Calculated properties

compound & symmetry & system & method & remark & result \\
\hline
Lu6AlGaO12 & R-3, rhombohedral & - & SevenNet-l3i5 (machine-learned potential) & - & B_0 164 GPa \\
IrNiSi2(1 0 0) surface & Pmn21, orthorhombic & 5.2 Å film & PBE & - & surface energy per unit area 1.91 J/m2 \\
Ta2NbCo9 & P-3m1 & (0001) surface, 18.9 Å film & PBE & - & work function Φ 4.89 eV \\
Ga4SbAs3 & P-43m & neutral As vacancy, 32-atom cell & PBEsol & - & calculated occupied-unoccupied gap 0.000 eV \\
ThCr2Si2-type YIr2Si2(1 0 0) surface & - & 8.0 Å film & r2SCAN & - & surface energy per unit area 2.25 J/m2 \\
ZrSnSSe3 & P3m1, trigonal & substitutional Br impurity at the S site, 1 in 4 & PET-OMAD-S+D3(BJ) (machine-learned potential) & - & substitution energy E_sub -0.07 eV \\
Sc2GaN3(0 0 1) surface & I4/mmm, tetragonal & 13.2 Å film & r2SCAN & doubtful: it includes the strain energy of another functional's geometry & surface energy per unit area 1.07 J/m2 \\
CdZnSn2O6 & R3, rhombohedral & - & PBE+D3(BJ) & - & volume per atom 12.6 Å³/atom \\
PtNiCu2(0 1 0) surface & C2/m, monoclinic & 7.9 Å film & PBEsol & - & surface energy per unit area 2.31 J/m2 \\
InGaS2 & R3m, rhombohedral & atomically thin sheet, 1 layer & PET-OMAD-S+D3(BJ) (machine-learned potential) & - & E_f -0.55 eV atom⁻¹ \\
Ge2SiN4 & Imma, orthorhombic & neutral Ge vacancy (4-fold site), 28-atom cell, from the pure elements & LDA & doubtful: it includes the strain energy of another functional's geometry & E_form 7.92 eV \\
Na2O & Fm-3m & (111) surface, 12.8 Å film & HSE06@PBE & - & EA 1.32 eV \\
In2NP(11-20) surface & P3m1, trigonal & 7.6 Å film & PBEsol+D3(BJ) & - & valence band maximum below the vacuum level 5.22 eV \\
indium disilicate (In2Si2O7) & C2/m, monoclinic & - & PBE+D3(BJ) & - & calculated largest gap near E_F 2.966 eV; calculated occupied-unoccupied gap 2.966 eV \\
CoNi3 & P63/mmc & (0001) surface, 8.0 Å film & LDA & - & work function Φ 5.31 eV \\
Bi2O2Se & I4/mmm & neutral Bi-on-Se antisite, 25-atom cell, from the pure elements & PBE+D3(BJ) & doubtful: it includes the strain energy of another functional's geometry & E_form 2.38 eV \\